Fe$_{2}$FrCl$_{8}$ [C2/m] by r2SCAN+U+rVV10 -> DOS at the Fermi level (SOC included) 0.15 per eV per atom
Bi$_{3}$Rh$_{4}$Sr$_{2}$Sb [P$\bar{4}$m2] by r²SCAN -> DOS at the Fermi level (SOC included) 0.54 per eV per atom
Al$_{2}$Zn$_{2}$Au$_{7}$ [Imm2] by r²SCAN -> DOS at the Fermi level (SOC included) 0.24 per eV per atom
SnRh$_{2}$BaSb [P4/nmm] by r²SCAN -> DOS at the Fermi level (SOC included) 0.76 per eV per atom
Al$_{2}$GaIr$_{2}$NiHf$_{3}$ [Amm2] by r²SCAN -> DOS at the Fermi level (SOC included) 0.23 per eV per atom
Au$_{2}$NiLa$_{6}$ [P2$_{1}$/c] by r²SCAN -> DOS at the Fermi level (SOC included) 1.07 per eV per atom
TiPd2Au [Pmmn] by r²SCAN -> DOS at the Fermi level (SOC included) 0.51 per eV per atom
Ba4PtAg3 [Pmm2] by r²SCAN -> DOS at the Fermi level (SOC included) 0.71 per eV per atom
Au$_{2}$Pd$_{5}$Sc [Pbam] by r²SCAN -> DOS at the Fermi level (SOC included) 0.28 per eV per atom
Sc2Pt2In [Immm] by r²SCAN -> DOS at the Fermi level (SOC included) 0.46 per eV per atom
Pt$_{9}$La$_{2}$Sr [R$\bar{3}$m] by r²SCAN -> DOS at the Fermi level (SOC included) 0.70 per eV per atom
La6RuIr2Au [R3] by r²SCAN -> DOS at the Fermi level (SOC included) 0.69 per eV per atom